Computed values

Formula & Symmetry & Method & Mean ρ0 × λ over crystal directions [10⁻¹⁶ Ω m²] & Basal-plane resistivity scaling figure of merit (ρ0λ) [10⁻¹⁶ Ω m²] & Bulk resistivity × MFP, c direction [10⁻¹⁶ Ω m²] & Poisson's ratio (Hill) & Longitudinal sound speed in the polycrystalline material [km s⁻¹] & vt (polycrystal) [km s⁻¹] \\
\hline
ZrLiSi & No. 187 & PBEsol & 16.61 & 26.08 & 9.624 & 0.209 & 6.813 & 4.132 \\